{"formula": "triclinic Ag2CuPO4", "sg": "P1, triclinic", "xc": "r²SCAN+rVV10", "modulus of rigidity [GPa]": 23, "E [GPa]": 64}
{"formula": "monoclinic aluminum boride (Al2B5)", "sg": "C2/m, monoclinic", "case": "spin-orbit: if heavy", "xc": "linear response in r²SCAN", "EPC constant λ": 0.40}
{"formula": "Y4ZrRu2N", "sg": "C2/c", "xc": "r²SCAN", "compression modulus [GPa]": 97}
{"formula": "chalcopyrite BeSiP2", "xc": "r²SCAN", "E_f [eV atom⁻¹]": -0.45}
{"formula": "rhombohedral platinum tin sulfide (Pt16Sn16S15)", "sg": "R3, rhombohedral", "xc": "r²SCAN", "ρ_calc [g/cc]": 9.81, "cohesive energy [eV atom⁻¹]": 4.60}
{"formula": "orthorhombic mercury arsenide (HgAs2)", "sg": "Pna21, orthorhombic", "case": "temperature: 600, bands: hse06, carriers: electrons, doping: 19", "xc": "phonons at Γ and the response to a field (r²SCAN)", "static relative permittivity supplied to AMSET": 20.7, "effective polar-mode energy Epo [meV]": 9}
{"formula": "orthorhombic lead lanthanum oxide (PbLa2O5)", "sg": "Pnma, orthorhombic", "xc": "r²SCAN", "ρ_calc [g/cc]": 6.87, "energy relative to competing phases [meV atom⁻¹]": 36, "cohesive energy [eV atom⁻¹]": 5.83}
{"formula": "Ta2WB2", "sg": "P4/mbm", "xc": "r²SCAN", "root mean square Fermi velocity [10⁵ m/s]": 5.15, "ωp (E ∥ a) [eV]": 3.00, "plasma frequency for light polarized along b [eV]": 3.00, "ωp (E ∥ c) [eV]": 3.75}
{"formula": "CaMgMn2O4", "sg": "R-3m", "xc": "r²SCAN", "min ω_opt(Γ) [cm-1]": 102}
{"formula": "chalcopyrite ZnGeN2", "case": "(110) face", "xc": "r²SCAN+rVV10", "ionization potential [eV]": 6.06}
{"formula": "orthorhombic cesium nickel telluride (Cs2NiTe2)", "sg": "Cmmm, orthorhombic", "case": "(110) face, no spin", "xc": "r²SCAN+rVV10", "ionization potential [eV]": 2.77}
{"formula": "orthorhombic copper telluride (CuTe5)", "sg": "Cmcm, orthorhombic", "xc": "r²SCAN, intrinsic part, bands filled at 300 K", "r2SCAN SHC [ħ/e S/cm]": -89, "unconventional spin Hall conductivity (r²SCAN, spin polarisation along the spin flow) [ħ/e S/cm]": 460}